Computed values

We ran HISS on Mo at the Hf position in baddeleyite-type hafnium oxide (N↑ − N↓ equivalent to 0 μB at q = +2 and 1 μB at q = +1) (remark: the host also self-traps holes; such barriers missed their lab check, and real ones can be far lower) and found that its classical capture barrier from the configuration-coordinate curves (hole capture at charge +1) is 0.39 eV and its Marcus capture barrier (hole capture at charge +1) is 0.30 eV.
We ran ωB97M-V//r2SCAN+rVV10 on ZnMe2 adsorbed on hydroxylated α-Al2O3(0001), with 15.3 bridging OH per nm² (undissociated, 0.73 molecules/nm²) (remark: not checked against measurements) and found that its adsorption energy (negative if bound) is -0.78 eV.
When CaNiIn4 (space group Cmcm) (r2SCAN structure, axes a < c < b) is calculated with HSE06 + Boltzmann transport with a constant mean free path (remark: the same calculation in r2SCAN missed its lab check), the apparent carrier density from the size of the mean Hall coefficient at 295 K is 2.96 ×10²² cm⁻³ and the Hall mobility at 295 K per nm of mean free path is 1.32 cm²/(V s).
When amorphous InGaZnO$_4$ with one O atom replaced by F (O site, original bond lengths 1.97 Å (Zn) and 2.06, 2.20, 2.21 Å (In)) is calculated with HSE06 (relaxed in HSE06) (remark: a learned potential made the glass; not checked against measurements; one site in one model), the reaction energy of filling the O vacancy (negative if favourable) (from ½F2, charge 0 when empty and +1 when filled, Fermi level at the conduction band minimum) is -3.44 eV and the reaction energy of filling the O vacancy (negative if favourable) (from ½F2, charge +2 when empty and +1 when filled, Fermi level at the conduction band minimum) is -3.97 eV.
We ran HSE06 hybrid DFT on an O atom (bonded to 1 H at 0.97 Å and 2 Al at 1.86 Å; bonded to the added H; 3.1 Å into the amorphous Al2O3 from the interface) at interstitial H (charge +1; 4.0 Å into the amorphous Al2O3 from the interface) in a stack of Al$_2$O$_3$ on SiO$_2$ (both amorphous) (remark: one small model of the interface) and found that its intrinsic-atomic-orbital (IAO) charge of O (ground state) is -0.77 e.
We ran HSE06 hybrid DFT on a Si dangling bond (backed by three Si, a model of the Pb1 centre) with N in place of the Si near the interface of interface between Si$_4$O$_5$N$_2$ and Si(001) (in the silicon, 1.1 Å away from interface 2) (remark: one site in one model) and found that its net spin moment (charge state 0) is 0.00 μB, its length of the N atom's shortest bond, to Si (charge state 0) is 1.761 Å and its intrinsic atomic orbital (IAO) charge of the N atom (charge state 0) is -1.01 e.
We ran harmonic transition-state theory on RPBE//rev-vdW-DF2 on the elementary step cyclo[CH$_2$CH$_2$CH$_2$CH$_2$CH$_2$]* → cyclo[CH$_2$CH$_2$CH$_2$CH$_2$CH]* + H* over Si-terminated MoSi$_2$(112) (tetragonal phase) (remark: the reactant is unbound in this method, so this means little) and found that its log10 of the forward rate constant in s⁻¹ (200 °C) is -2.2, its log10 of the forward rate constant in s⁻¹ (300 °C) is 0.3 and its log10 of the forward rate constant in s⁻¹ (400 °C) is 2.0.
We ran rev-vdW-DF2 on a single W adatom on a MoS$_2$ monolayer (remark: the same calculation in r2SCAN+rVV10 missed its lab check on barriers; the adatom is metastable, as it's lower once it enters or rearranges the surface; it may sink or react before it hops; assumes that the spin changes freely along the path) and found that its hopping diffusion barrier in the easiest direction is 0.779 eV.
When gaseous Rh(CO)2 (name: dicarbonylrhodium) is calculated with PBE0-D3(BJ)//ωB97X-D3(BJ) (remark: not checked against measurements; a ground state's spin is unsure), the adiabatic ionization energy is 7.86 eV.
We ran r2SCAN meta-GGA on a Zn atom (neighbours O at 1.97, 2.04 and 2.06 Å; nearest metal Zn at 2.74 Å; 1.7 Å from the defect) with the most spin in its sphere at an O vacancy (charge +1; the missing O was bonded to 1 In and 3 Zn; nearest metals Zn at 1.7 Å, Zn at 1.7 Å, Zn at 1.9 Å, In at 2.4 Å and Ga at 3.6 Å) in a-In–Ga–Zn–O with cation ratio In:Ga:Zn = 1:1:4 (remark: a learned potential made the glass; this form is never the stable one in HSE06) and found that its net s spin on the atom (in its PAW sphere) is 0.064 electrons, its net p spin on the atom (in its PAW sphere) is 0.042 electrons and its net d spin on the atom (in its PAW sphere) is -0.001 electrons.
We ran DD-PBE0 on F-doped amorphous In-Zn-O (one F_O, In:Zn = 1:2) (O site, originally CN = 3 with r(O–Zn) = 1.86, 1.90, 1.90 Å) (remark: a learned potential made the glass; not checked against measurements; one site in one model) and found that its transition level below conduction band (+1/-1) is -0.90 eV.
We ran ωB97M-V//ωB97X-D3(BJ) on the gas-phase ion-pair dissociation e⁻ + SbCl$_3$(NH$_3$) → SbCl$_2$(NH$_3$)⁺ + Cl⁻ + e⁻ (remark: not checked against measurements) and found that its thermochemical threshold energy at 0 K is 6.37 eV.
When the reaction Rh(EtCp)(cod)* → Rh(cod)* + (EtCp)* on Rh(211) (cod: 1,5-cyclooctadiene) is calculated with rev-vdW-DF2 (remark: the barrier may be far too high, as the path may not begin at the reactant's lowest pose), the Rh-C distance in the transition state (breaking bond) is 2.27 Å, the magnitude of the transition state's imaginary frequency (rigid slab) is 146 cm-1, the net Bader charge on the adsorbate in the transition state is -0.20 e and the zero-point correction to the forward barrier is -0.06 eV.
We ran rev-vdW-DF2 on the reaction SiH3CH3* → SiH2CH3* + H* on Si-terminated NbSi2(10-12) and found that its Si-H distance in the transition state (breaking bond) is 1.96 Å, its magnitude of the transition state's imaginary frequency (rigid slab) is 470 cm-1, its net Bader charge on the adsorbate in the transition state is -0.53 e and its zero-point correction to the forward barrier is -0.06 eV.
When hydrogen at a Σ13 (431)[-111] symmetrical tilt grain boundary in body-centered cubic molybdenum (at interstitial sites, 0.99 atoms nm⁻² of solute) is calculated with r2SCAN + Landauer transport (remark: this method missed its lab check on pure metals' clean boundaries; may not be converged), the specific resistance added to the clean boundary's is -0.017 fΩ m², the specific resistance is 0.793 fΩ m², the mean electron reflection probability is 48.5 % and the Landauer conductance per area is 0.6109 ×10¹⁵ S/m².
We ran PBEsol on HSE06 geometries on an N vacancy (charge +1; 5.5 Å into the amorphous Si3N4 from the interface at the Ga face (0001) of GaN; nearest its centre are Si at 1.3 Å, Si at 1.8 Å and N at 2.5 Å) in a stack of polar-oriented GaN with Si$_3$N$_4$ overlayers (remark: atoms' shifts narrowly missed their lab check; one small model of the interface) and found that its initial-state Si 2p binding-energy shift caused by the defect (one atom 1.3 Å from the defect's centre) is 0.56 eV, its initial-state Si 2p binding-energy shift caused by the defect (one atom 1.8 Å from the defect's centre) is 0.22 eV, its initial-state N 1s binding-energy shift caused by the defect (one atom 2.5 Å from the defect's centre) is 0.54 eV, its initial-state N 1s binding-energy shift caused by the defect (one atom 2.6 Å from the defect's centre, the lower in value of 2 sorts there) is 0.17 eV, its initial-state N 1s binding-energy shift caused by the defect (one atom 2.6 Å from the defect's centre, the higher in value of 2 sorts there) is 0.64 eV and its initial-state Si 2p binding-energy shift caused by the defect (one atom 2.7 Å from the defect's centre) is 0.31 eV.
When CH$_3$CH(CH$_3$)CH(CH$_3$)CH$_3$* → CH$_3$CH(CH$_3$)C(CH$_3$)CH$_3$* + H* on Ru(10-15) is calculated with RPBE//rev-vdW-DF2, the energy of the transition state relative to the gas-phase reactant is 1.13 eV.
We ran r2SCAN meta-GGA on an isolated 1.17 nm thick (010) slab of nickel monosilicide (NiSi) (space group Pnma, No. 62) (thickness: 7 atomic layers, top-side adsorbate: ordered F at 3.5 atoms/nm², temperature: 300 K, transport direction: [001]) (remark: not checked against measurements) and found that its ballistic conductance per width (Fermi level shifted by -0.2 eV) is 5.64 G₀/nm, its ballistic conductance per width (Fermi level shifted by -0.1 eV) is 6.14 G₀/nm, its ballistic conductance per width (Fermi level shifted by +0.1 eV) is 6.36 G₀/nm and its ballistic conductance per width (Fermi level shifted by +0.2 eV) is 5.38 G₀/nm.
We ran HSE06 + Boltzmann transport with a constant mean free path on Ba$_3$Ge$_2$N$_2$ (space group P2$_1$/m, No. 11) (r2SCAN cell and atomic positions, with c > a > b) (remark: not checked against measurements; without dispersion, so weakly bound layers or chains may lie too far apart) and found that its transverse orbital magnetoresistance Δρ/ρ (averaged over three axes, with field times mean free path at 100 T nm) is 1.3 %, its transverse orbital magnetoresistance Δρ/ρ (averaged over three axes, with field times mean free path at 1000 T nm) is 63 %, its longitudinal orbital magnetoresistance Δρ/ρ (averaged over three axes, with field times mean free path at 100 T nm) is 1.3 % and its longitudinal orbital magnetoresistance Δρ/ρ (averaged over three axes, with field times mean free path at 1000 T nm) is 50 %.
When H at an interstitial site in amorphous In-Ga-Zn oxide (In:Ga:Zn = 2:1:3 at. ratio) (model 4 (162 atoms/cell)) is calculated with r2SCAN meta-GGA (remark: a learned potential made the glass; the activation energy is too high, to judge by measurements), the long-range migration barrier from the deepest site (charge +1) is 1.27 eV.
When an isolated pair of neutral Li and Y atoms (lowest electronic state found, relative to the separate atoms) is calculated with scalar-relativistic ωB97M-V (remark: not checked against measurements), the interaction energy (1.4 Å apart) is 6.916 eV, the interaction energy (1.5 Å apart) is 4.848 eV, the interaction energy (1.6 Å apart) is 3.470 eV, the interaction energy (1.8 Å apart) is 1.850 eV, the interaction energy (2 Å apart) is 0.948 eV and the interaction energy (2.2 Å apart) is 0.397 eV.
When the gas-phase reaction Ru(iPr-amd)3 + H2O → Ru(OH)(iPr-amd)2 + HiPr-amd (iPr-amd: N,N'-diisopropylacetamidinato) is calculated with transition-state theory on ωB97M-V//PBE0-D3(BJ) (remark: not checked against measurements; the saddle lies below the separated products; the barrier from the reactants' complex may be much higher), the log10 of the rate per molecule in s⁻¹ under 100 Pa of the co-reactant (200 °C) is -5.4, the log10 of the rate per molecule in s⁻¹ under 100 Pa of the co-reactant (300 °C) is -4.1 and the log10 of the rate per molecule in s⁻¹ under 100 Pa of the co-reactant (400 °C) is -3.2.
We ran r2SCAN + transition-state theory with a kT/h prefactor on V_N near the SiO$_2$/GaN(1-100) interface (0.5 Å into the GaN from interface 1, total charge +2, reaction: H in the N vacancy → the vacancy + H on a nearby anion) (remark: one path at one site in one model; not checked against measurements) and found that its log10 of the zero-point-corrected forward rate per second (at 125 °C) is -15.5, its log10 of the zero-point-corrected forward rate per second (at 400 °C) is -3.7, its log10 of the zero-point-corrected reverse rate per second (at 125 °C) is -22.0 and its log10 of the zero-point-corrected reverse rate per second (at 400 °C) is -7.5.
We ran HSE06 on r2SCAN geometries on As substituting for P at the In core of a 90° Shockley partial in indium phosphide (InP) (space group F-43m, No. 216) (Burgers vector 1/6⟨112⟩, line along ⟨110⟩, glide plane (111), core structure: glide set, with the double-period reconstruction, one defect per 16.7 Å of line) (remark: the same calculation in r2SCAN missed its lab check in Si) and found that its binding energy to the dislocation (positive if they attract, charge 0) is 0.18 eV.
We ran ωB97M-V//ωB97X-D3(BJ) on gaseous SbF2 (name: antimony difluoride) and found that its change in the cation's energy on relaxing from the neutral's geometry is -0.12 eV and its change in the anion's energy on relaxing from the neutral's geometry is -0.14 eV.
We ran HSE06-D3(BJ)//r2SCAN+rVV10 with a CCSD(T) cluster correction on the etch step (*O)2SiF2 + Cl2(g) → (*O)SiClF2 + *OCl (Cl2 breaking the Si-O back bond) on α-quartz SiO$_2$(0001) with a silanol number of 9.7 OH/nm² (all geminal) (cell area 1.44 nm²) (remark: r2SCAN+rVV10 missed its lab check on barriers; a ligand bridges two atoms, which the equation doesn't show; a lower path may exist) and found that its reverse barrier is 0.70 eV.
When a single gas-phase pair of neutral Ca and Pd atoms (lowest electronic state found, relative to the separated-atom limit) is calculated with scalar-relativistic Hartree-Fock (remark: not checked against measurements), the interaction energy (0.25 Å apart) is 9583.6 eV, the interaction energy (0.3 Å apart) is 6403.3 eV, the interaction energy (0.35 Å apart) is 4321.4 eV, the interaction energy (0.4 Å apart) is 3017.0 eV, the interaction energy (0.45 Å apart) is 2178.8 eV and the interaction energy (0.5 Å apart) is 1612.0 eV.
When gaseous Ru(acac)2(CO)2 (acac: acetylacetonato) is calculated with ωB97M-V//PBE0-D3(BJ), the ground-state spin multiplicity is 1.
When the 48 Ga atoms in amorphous GaZnO_x (Ga/Zn = 2/1) (defect-free, melt-quenched sample 1) is calculated with r2SCAN meta-GGA (remark: such values missed their lab check; a learned potential made the glass), the mean size of the quadrupole coupling C_Q of ⁷¹Ga (over all) is 15.0 MHz, the mean size of the quadrupole coupling C_Q of ⁷¹Ga (over the 37 bonded to 4 O) is 15.3 MHz and the mean size of the quadrupole coupling C_Q of ⁷¹Ga (over the 11 bonded to 5 O) is 14.1 MHz.
We ran LDA on r2SCAN+rVV10 geometries on F-doped 180° (010) domain wall (F on the O site) in the polar orthorhombic Pca2_1 phase of HfO$_2$ (Pbca-type wall (tetragonal X$_2$⁻ mode changes sign, polar layers in register), net charge +1, defect at fractional position (0.25, 0.75, 0.25) of the nonpolar parent, O site with CN = 3, wall area 53 Å² per defect, wall migration by the shift-across path (O crosses the cation plane)) (remark: not checked against measurements) and found that its barrier for the same area of wall without the defect is 0.840 eV.
When ZrO$_2$ with the monoclinic P21/c structure, Mg acceptors on 9.38% of the cation sublattice, O-site vacancies (4.69%) providing charge compensation (zero external stress, random alloy modelled by one Zr$_{29}$Mg$_3$O$_{61}$ SQS) is calculated with DFT-LDA (remark: not checked against measurements), the mean optical permittivity is 5.02.
When cleavage of the OsO$_2$–F bond in gas-phase OsO$_2$F is calculated with PBE0-D3(BJ)//ωB97X-D3(BJ) (remark: not checked against measurements), the bond dissociation energy at 0 K is 4.95 eV.